DFT results

r²SCAN predicts that HfTi2Pd4Sb4 [I-42m] (remark: signs depend on the cell's orientation) has a Pockels tensor component r41 (electronic part) of 0.56 pm/V and a Pockels tensor component r63 (electronic part) of 0.55 pm/V.

r²SCAN gives 2H-GeSi (remark: signs depend on the cell's orientation) a Pockels tensor component r33 (electronic part) of 0.00 pm/V, a Pockels tensor component r13 (electronic part) of -0.06 pm/V and a Pockels tensor component r51 (electronic part) of -0.05 pm/V.

r²SCAN predicts that tetragonal Al₂AsCuSe₂ [#119] (remark: signs depend on the cell's orientation) has a Pockels tensor component r51 (electronic part) of -0.16 pm/V and a Pockels tensor component r13 (electronic part) of -0.17 pm/V.

r²SCAN gives tetragonal aluminum antimonate [#109] (remark: signs depend on the cell's orientation) a Pockels tensor component r33 (electronic part) of -0.19 pm/V.

r²SCAN gives orthorhombic yttrium orthoaluminate [#26] (remark: signs depend on the cell's orientation) a Pockels tensor component r23 (electronic part) of 0.00 pm/V and a Pockels tensor component r42 (electronic part) of 0.00 pm/V.

r²SCAN predicts that cubic boron nitride [#216] (remark: signs depend on the cell's orientation) has a Pockels tensor component r41 (electronic part) of -0.50 pm/V.